Simulation summary

DFT (r2SCAN) gives a neutral indium self-interstitial (In_i) in Mg12PtIn3 (P4/mmm) (32-atom cell) a largest shift of a host atom of 2.534 Å. DFT (r2SCAN) predicts that the neutral nitrogen vacancy (VN) (next to 2 Al) in InAl2N3 (Imm2) (54-atom cell) has a largest shift of a host atom of 0.190 Å. r2SCAN+D3(BJ) predicts that a neutral hafnium self-interstitial (Hf_i) in ordered HfS1.5Se0.5 (Pm) (24-atom cell) has a largest shift of a host atom of 0.144 Å. DFT (r2SCAN) gives a neutral gallium self-interstitial (Ga_i) in Zr4AuGa (P4/mcc) (24-atom cell) a largest shift of a host atom of 0.773 Å. DFT (r2SCAN) predicts that the neutral strontium vacancy (VSr) (site 3 of 4) in Sr6IrRh (Amm2) (24-atom cell) has a largest shift of a host atom of 0.539 Å. DFT (r2SCAN) predicts that the neutral zinc vacancy (VZn) in Y4ZnGa3 (Pmm2) (32-atom cell) has a largest shift of a host atom of 0.067 Å. DFT (r2SCAN) predicts that a neutral In interstitial in In4Al4As3Sb5 (Cm) (32-atom cell) has a largest shift of a host atom of 0.296 Å. DFT (r2SCAN) predicts that a neutral Cu-on-Sc antisite in YSc2Cu (Cmcm) (32-atom cell) has a largest shift of a host atom of 0.221 Å.